Simulation summary

[HSE06 hybrid DFT] m-ZrO2, (F_O + V_O) complex, charge 0, spin 1/2, on the O site with 4 Zr at a mean 2.21 Å and the O site with 3 Zr at a mean 2.09 Å, about C1 symmetry, nucleus: Zr with 6 O at 2.09 to 2.26 Å, 3.34 Å from the atom with the most spin (remark: hardly checked against measurements for such a metal; the orbital term is left out, and may be large; the isotropic part lacks core polarization): Zr-91 spin-dipolar hyperfine constant A_dip (A∥ = A_iso + 2A_dip) = -6.34 MHz